the reaction Al(dmap)I* → Al(dmap)* + I* on Al-terminated θ-CuAl2(001), dmap: 1-dimethylamino-2-propoxide | harmonic transition-state theory on r2SCAN+rVV10//rev-vdW-DF2 (remark: the same calculation in rev-vdW-DF2 missed its lab check on barriers; a lower minimum than the products' lies just after the saddle) | lg(k_rev/s⁻¹) at 300 °C, site-normalised, unit coverages: 10.4
monoclinic ZrO2 (P21/c), O_i center, global-minimum configuration found for each charge state | DFT (r2SCAN) (remark: not checked against measurements) | lowest principal value of the elastic dipole tensor for q = -2, E_F = E_VBM (positive = expansive): 0.0 eV | intermediate principal component of the defect elastic dipole in charge state -2, Fermi energy at the valence-band maximum, positive for a defect that expands the host: 0.7 eV | largest elastic dipole eigenvalue at charge -2, Fermi energy at the valence-band maximum (positive if the lattice expands): 11.1 eV
diamond cubic Si, (V_Si + Bi_Si) complex, N↑ − N↓ equivalent to 2 μB at q = +1 and 1 μB at q = 0 | HISS (remark: the spin is unsure; may be a broken-symmetry spin state; such barriers missed their lab check, and real ones can be far lower) | Marcus activation energy for hole capture by the defect in charge state 0: 0.06 eV
wurtzite AlN (P63mc), Fe_i center, growth conditions chosen to minimise the dopant's formation energy, Fe chemical potential 0 eV referenced to the element | r2SCAN with HSE06 band edges (remark: a lower state may be missing; the defect may not keep this charge in a larger cell; an unsure finite-size correction; not checked against measurements) | formation energy E_f of the defect with charge +4 for a Fermi level at the top of the valence band: 1.19 eV
a-SiCN:H with 39 at.% H (modeled as Si36N22C28H54), one H2O molecule, saddle point at one cell's diffusion bottleneck, centred 1.94 Å from the closest atom of the pristine glass, with a shortest contact of 1.90 Å (H–H) | r2SCAN+rVV10 (remark: the glass is a bond-switching model; for the intact gas, which may also react with the glass) | net Bader charge on the molecule: -0.03 e | bond length (maximum over the molecule's bonds): 0.969 Å | maximum host-atom displacement: 0.53 Å | host strain energy: 0.15 eV
unmodified Cu2O (111) surface, ordered monolayer of the alcohol C8H18O (R-OH → RO* + H*, R = octyl, H* on a surface anion), coverage 3.23 molecules nm⁻², 1 per surface cell | optB88-vdW on rev-vdW-DF2 geometries (remark: not checked against measurements; a non-stoichiometric surface may be more stable; protons moved, so the layer isn't quite the equation's product; includes a rearrangement of the surface) | reaction energy per molecule relative to the uncoated surface and gas-phase molecules (negative = favorable): -2.09 eV
TiN (100), bare, reaction Ru(EtCp)2 → C14H17Ru* + H* (by C-H scission, on the surface's metal atoms; Ru(EtCp)2 = bis(ethylcyclopentadienyl)ruthenium) at a full inhibitor layer of hexamethyldisilazane (bound by SiMe3(NHSiMe3) → Si2C6H18N* + ½ H2; 1.7 per nm²), surface cell area 1.78 nm², p = 10 Pa | transition-state theory on rev-vdW-DF2//r2SCAN+rVV10 (remark: not checked against measurements; assumes that the H is carried off; its electronic state is in doubt; with estimated vibrations) | log10 of the net rate per site in s⁻¹ at 150 °C, ignoring competing reactions: -18.9 | log10 of the net rate per site in s⁻¹ at 250 °C, ignoring competing reactions: -15.4 | log10 of the net rate per site in s⁻¹ at 350 °C, ignoring competing reactions: -13.1
clean Ru(0001), reaction HfCp(NMe2)3 → Hf(C5H5)(NMe2)2* + NMe2* (HfCp(NMe2)3 = (cyclopentadienyl)tris(dimethylamido)hafnium) at a full inhibitor layer of 2,2,6,6-tetramethyl-3,5-heptanedione (enol) (bound by Hthd → C11H19O2* + ½ H2; 1.9 per nm²), surface cell area 1.57 nm², p = 10 Pa | transition-state theory on rev-vdW-DF2//r2SCAN+rVV10 (remark: not checked against measurements; from a constrained structure, not a true saddle; the inhibitors move aside, over an unknown barrier; with estimated vibrations) | lg(k/s⁻¹) for the reaction starting from the adsorbed state, 250 °C: -35.0
beta-Ga2O3 (C2/m), (Ge_Ga + C_O) complex, charge state +1, O site with 3 Ga neighbours at 1.84–1.94 Å and Ga site with 4 O neighbours at 1.84–1.87 Å | DFT (r2SCAN) (remark: such values missed their lab check) | defect-induced change in the 1s binding energy of one oxygen atom 2.1 Å from the center of the defect (initial-state model, relative to the perfect crystal): 2.60 eV | defect-induced change in the 1s binding energy of one oxygen atom 2.2 Å from the center of the defect (initial-state model, relative to the perfect crystal): 0.69 eV | defect-induced change in the 1s binding energy of one oxygen atom 2.3 Å from the center of the defect (initial-state model, relative to the perfect crystal): 0.80 eV | defect-induced change in the 1s binding energy of one oxygen atom 2.4 Å from the center of the defect (initial-state model, relative to the perfect crystal): 0.96 eV | defect-induced change in the 1s binding energy of one oxygen atom 2.9 Å from the center of the defect (initial-state model, relative to the perfect crystal): 0.11 eV | defect-induced change in the 1s binding energy of one oxygen atom 3.0 Å from the center of the defect (initial-state model, relative to the perfect crystal): 0.29 eV
amorphous In-Zn-O with In:Zn = 2:1, In atom (bonded to 6 O at 2.15 to 2.34 Å), undefected host, quenched structure no. 2 | HSE06 on r2SCAN geometries (remark: such values missed their lab check, which had only other elements; a learned potential made the glass) | ¹¹⁵In quadrupole coupling C_Q (eQV_zz/h): -143 MHz
Pr-doped m-HfO2 (P21/c), 12.5 cat% Pr, with 3.12% compensating O vacancies, zero pressure, one Hf28Pr4O62 SQS | r2SCAN+rVV10 | average Born effective charge of Pr: 4.12 e | average Born effective charge of Hf: 5.09 e | average Born effective charge of O: -2.56 e
H2O adsorbed on Ge(110), with one H on each top Ge atom, coverage 0.74 per nm², intact | r2SCAN+rVV10 (remark: not checked against measurements) | ΔE_ads (negative means binding): -0.15 eV
polar orthorhombic (Pca21) ZrO2 with Gd on 6.25% of the cation sites and Ta on 6.25% of the cation sites, stress-free, one quasi-random Zr28Gd2Ta2O64 cell, uniform polarization reversal with the polar and spacer layers swapping roles | r2SCAN+rVV10 (remark: 4f levels left out) | volume per cation site at the transition state: 34.25 Å³ | computed energy gap (at the transition state): 4.29 eV
amorphous SiO2 with 2.1 OSiMe3 and 2.1 OH per nm², O atom (in CH2O2; bonded to C, and to Si of the surface) of reacted HCOOH (turned into C2H5O2 (with CH3 from the slab, on Si)), θ = 0.69 nm⁻² | HSE06 ΔSCF on r2SCAN+rVV10 geometries (remark: its lab check passed, but had no case like this; one small patch, and a learned potential made the glass; the surface is metastable, as it has a lower form; other products may be lower) | O 1s core-electron binding energy (CEBE) from the adsorbate-free substrate's vacuum level on a scale anchored to one measured line: 536.62 eV | ΔE_B(O 1s) relative to the substrate line: -0.92 eV
gas-phase DEA pathway from AlCl2(NH2) to the fragment anion NH2⁻ and its neutral counterpart AlCl2 | B2GP-PLYP-D3(BJ)//ωB97X-D3(BJ) (remark: not checked against measurements) | E_th (thermochemical, 0 K): 3.89 eV
Si at the coincidence-site interface joining W(001) to TiN(001), Γ = 1/0.80 atoms/nm², 8:9 interface supercell, twisted by 45°, TiN lattice strained -0.2% and -0.2% | DFT (r2SCAN) (remark: not checked against measurements; an idealized interface, with no sites tried inside the TiN) | solute segregation energy to the lowest-energy site from a substitutional site in bulk W (negative if bound): -1.90 eV
single Cu atom inserted into an amorphous SiN:H network with 20 at.% H, charge state 0, averaged over cells | DFT (r2SCAN) (remark: the glass is a bond-switching model; charge or spin leaves the guest in some cells) | Bader charge of Cu at the transition state of migration: 0.49 e | total spin moment at the transition state (TS) of the hop: 1 μ_B | Cu nearest-neighbor distance at the top of the migration barrier: 1.77 Å | distortion energy of the amorphous matrix at the saddle point for migration: 2.35 eV
cyclo[C(CH2CH3)(SiH3)CHCHCHCH] on Si-terminated IrSi(011) (axes b < a < c) | RPBE//rev-vdW-DF2 (remark: the same calculation in rev-vdW-DF2 missed its lab check) | binding energy to the surface (negative if bound): -0.12 eV | E_form (ref. CH4(g), SiH4(g), H2(g)): 8.20 eV
Si2ON2 (Cmc21), C_Si center, Δμ_i = 0 for all elements, relative to the elemental phases | rev-vdW-DF2 with HSE06 band edges (remark: not checked against measurements) | defect formation energy at mid-gap: 5.47 eV | preferred defect charge q with the electron chemical potential at mid-gap: 0.00 e
clean Cu(111), surface Cu atom (bonded to 9 Cu, and to C of the adsorbate; 0.1 Å above the adsorbate-free surface's top heavy atom; one of 2 alike) beside the adsorbed product of the step RuCp2 → Ru(C5H5)* + C5H5*, θ = 1.14 nm⁻² | r2SCAN on r2SCAN+rVV10 geometries (remark: the product may have lower forms) | Q_Bader of Cu (ground state): 0.12 e | Cu Bader charge (core-hole state, incl. hole charge): 0.61 e
cubic diamond (C), (O_C + N_C) complex, global-minimum configuration found for each charge state | DD-r2SCAN | defect relaxation volume for q = 0: 3.7 Å³ | lowest (most negative or least positive) strain derivative of the formation energy among defect orientations, (001) biaxial tension, q = 0: -262 meV/% | maximum dE_f/dε over defect orientations for biaxial tensile strain in the (001) plane, charge state 0: -54 meV/% | dE_f/dε for uniaxial stress ∥ [110] (ε > 0 in tension, q = 0, min. over orientations): -171 meV/% | strain derivative of the defect formation energy for uniaxial stress along [110] (tensile strain positive), charge state 0, maximum over defect orientations: 107 meV/%
step SiIN(C(CH3)(NCH(CH3)2))(CH(CH3)2)(ad) → MeC(NiPr)2(ad) + SiI(ad) at the Ni-terminated (100) face of δ-phase Ni2Si (axis convention b < a < c), iPr-amd: N,N'-diisopropylacetamidinate | RPBE//rev-vdW-DF2 (remark: not checked against measurements; a bond is so stretched that an adsorbate may be little more than its pieces) | surface reaction energy ΔE, each adsorbate in its own cell: 0.19 eV
H2O(ad) → OH(ad) + H(ad) on Al/Ni-terminated NiAl(110) precovered with 10.7 × 10¹⁴ O atoms/cm², surface cell area 0.94 nm² | r2SCAN+rVV10//rev-vdW-DF2 (remark: the same calculation in rev-vdW-DF2 missed its lab check on clean surfaces' barriers; the surface itself rearranges; an adsorbed state may be short-lived; the barrier may be too high, as the path starts above the reactants' lowest state) | E_a of the reverse step, with the products adsorbed apart as the reference: 1.45 eV
electron-induced cleavage of a free CF3NO molecule into neutral CF3, the NO⁺ fragment ion and 2 outgoing electrons, parent molecule: trifluoronitrosomethane | CCSD(T)//ωB97X-D3(BJ) | E_th (thermochemical, 0 K): 10.92 eV